RPBE//rev-vdW-DF2 run on surface reaction SiH3Cl_ad → SiH2Cl_ad + H_ad on Si-terminated NbSi2(10-12) in the presence of 5.2 coadsorbed I per nm², A = 1.53 nm² (remark: not checked against measurements) finished: ΔE_rxn (species adsorbed separately) = -0.40 eV
PBEsol + non-self-consistent spin-orbit coupling on rescaled r2SCAN geometries run on W (Im-3m), suspended (110)-oriented film, 1.12 nm in thickness,, 5 atomic layers thick, top surface covered by an ordered fluorine overlayer at 7 atoms nm⁻², T = 300 K, current ∥ [001] (remark: not checked against measurements) finished: G_ball/W = 12.8 G₀/nm, G_ballistic/A = 0.890 ×10¹⁵ S/m², (G_bal/A)/(G_bal/A)_bulk = 0.999, CRTA conductivity divided by the bulk value at identical τ = 0.772, ballistic conductance ratio G/G_clean (same crystallographic direction) = 0.793